First-principles data

crystal, space group, method, remark, result
SnSi4GeC4, Cm, DFT (PBE), -, mean distance from Ge to its 4 nearest neighbours 2.327 Å; mean distance from C to its 4 nearest neighbours 2.001 Å
GeCSi6, Pm, DFT (PBE), -, mean distance from Ge to its 4 nearest neighbours 2.313 Å; mean distance from C to its 4 nearest neighbours 2.054 Å
SnSiGeO6, P1, DFT (PBEsol), doubtful, mean distance from Ge to its 4 nearest neighbours 1.752 Å
Sn3Si4Ge, Cm, DFT (r2SCAN), -, mean distance from Ge to its 4 nearest neighbours 2.514 Å; mean distance from Si to its 4 nearest neighbours 2.510 Å
InSiGeNbO8, I-4m2, DFT (PBEsol), doubtful, mean distance from Ge to its 4 nearest neighbours 1.746 Å
SnSi4Ge5, Cm, DFT (PBE), -, mean distance from Ge to its 4 nearest neighbours 2.476 Å
Mg2SiGeN4, Pc, DFT (PBE), -, mean distance from Ge to its 4 nearest neighbours 1.889 Å; mean distance from Si to its 4 nearest neighbours 1.771 Å
HfNbTiGeO8, P222, DFT (PBEsol), -, mean distance from Ge to its 4 nearest neighbours 1.781 Å
SnGeSi2O8, C2, DFT (PBE), -, mean distance from Ge to its 4 nearest neighbours 1.757 Å; mean distance from Sn to its 4 nearest neighbours 1.956 Å
Ti2GeO6, C222, DFT (PBE), doubtful, mean distance from Ge to its 4 nearest neighbours 1.757 Å
GeCSi3, Cm, DFT (PBEsol), -, mean distance from Ge to its 4 nearest neighbours 2.282 Å; mean distance from C to its 4 nearest neighbours 1.999 Å
SnGeSi6O16, C2, DFT (r2SCAN), -, mean distance from Ge to its 4 nearest neighbours 1.739 Å; mean distance from Sn to its 4 nearest neighbours 1.929 Å
Hf2SiGeO8, P-4m2, DFT (PBE), doubtful, mean distance from Ge to its 4 nearest neighbours 1.747 Å
Si2GeN4, P21/m, DFT (PBE), -, mean distance from Ge to its 4 nearest neighbours 1.846 Å; mean distance from Si to its 4 nearest neighbours 1.752 Å
Si2GeO6, C222, DFT (PBE), -, mean distance from Ge to its 4 nearest neighbours 1.744 Å